| Crystal | Symmetry | Method | Remark | Formation enthalpy [eV atom⁻¹] |
|---|---|---|---|---|
| orthorhombic Mg<sub>2</sub>InSbN<sub>4</sub> | Pmn2<sub>1</sub> | r2SCAN+D3(BJ) | doubtful: it includes the strain energy of another functional's geometry | -0.49 |
| orthorhombic V<sub>2</sub>ZrTiN<sub>4</sub> | Cmmm | vdW-DF-C09 | not the ground state; doubtful: it includes the strain energy of another functional's geometry | -1.83 |
| Sc2O | P-3m1 | RPA@r2SCAN | - | -2.05 |
| Zr3Ir2RhAl3 | P-62m | TM | - | -0.87 |
| tetragonal YRu<sub>2</sub>Zn<sub>2</sub>C | P4/mmm | DFT-LDA | doubtful: it includes the strain energy of another functional's geometry | -0.30 |
| InGaSe2 | R3m | r²SCAN | - | -0.44 |
| tetragonal CuAg | I4<sub>1</sub>/amd | MACE-MPA-0 (machine-learned potential) | - | 0.11 |
| orthorhombic ordered Ta<sub>2.5</sub>Nb<sub>1.5</sub>Au | Amm2 | r²SCAN | - | -0.06 |
| orthorhombic MgCd<sub>3</sub>SeTe<sub>3</sub> | Pmm2 | GGA-PBEsol | - | -0.55 |
| tetragonal KCuGaBO<sub>4</sub> | I-4 | RPA@r2SCAN | - | -1.83 |
| hexagonal BaPdO<sub>3</sub> | P6<sub>3</sub>mc | r²SCAN | - | -1.65 |
| SrHN | I4mm | r2SCAN+D3(BJ) | - | -0.86 |